r²SCAN run on amorphous InGaZnO4, Zn atom (neighbours O at 1.92, 1.94 and 1.99 Å; nearest metal Ga at 2.90 Å; 4.47 Å from the defect) with the most spin in its sphere at an O vacancy holding one H (charge 0; as H on metal; the missing O was bonded to 3 In and 1 Ga; nearest metals Ga at 1.7 Å, In at 2.0 Å, In at 2.3 Å, In at 2.5 Å and Ga at 3.4 Å) (remark: not checked against measurements; a learned potential made the glass; the isotropic part lacks core polarization; this form is never the stable one in HSE06) finished: isotropic ⁶⁷Zn hyperfine coupling = 344 MHz, principal ⁶⁷Zn hyperfine value (smallest in size) = 334 MHz, principal ⁶⁷Zn hyperfine value (middle in size) = 335 MHz, principal ⁶⁷Zn hyperfine value (largest in size) = 364 MHz